{"formula": "La2PdZnSb2O2", "sg": "P-4m2", "xc": "DFT (PBEsol)", "electronic density of states near the Fermi level (within about 0.2 eV) [states/eV per atom]": 0.278}
{"formula": "HfNbPtS6", "sg": "No. 156", "case": "(0001) biaxial strain, ε = -1.5%", "xc": "rev-vdW-DF2", "electronic density of states near the Fermi level (within about 0.2 eV) [states/eV per atom]": 0.281, "strain energy [meV atom⁻¹]": 5.511, "average in-plane stress (tensile positive) [GPa]": -2.894}
{"formula": "Sr2AuAl", "sg": "R3m", "case": "on the lattice of Sr2RhAl", "xc": "r2SCAN+rVV10", "electronic density of states near the Fermi level (within about 0.2 eV) [states/eV per atom]": 0.952, "Fermi velocity averaged over the Fermi surface [10⁵ m/s]": 3.649}
{"formula": "Co3Cu5NiPt", "sg": "No. 99", "xc": "DFT (PBEsol)", "remark": "doubtful", "electronic density of states near the Fermi level (within about 0.2 eV) [states/eV per atom]": 1.098, "electron spin polarization in an energy window around EF [%]": -64.92}
{"formula": "MoS2Se4Ta2", "sg": "No. 156", "xc": "r2SCAN meta-GGA", "electronic density of states near the Fermi level (within about 0.2 eV) [states/eV per atom]": 0.510}
{"formula": "BaZrP2", "sg": "P4/nmm", "xc": "HSE06 hybrid DFT", "electronic density of states near the Fermi level (within about 0.2 eV) [states/eV per atom]": 0.062}
{"formula": "CoIrTi4", "sg": "No. 123", "case": "shear strain of +3.6% between the [100] and [001] directions", "xc": "vdW-DF", "electronic density of states near the Fermi level (within about 0.2 eV) [states/eV per atom]": 0.612, "electron spin polarization in an energy window around EF [%]": 3.47}
{"formula": "LuPt5", "sg": "No. 191", "xc": "DFT (PBEsol)", "electronic density of states near the Fermi level (within about 0.2 eV) [states/eV per atom]": 0.715}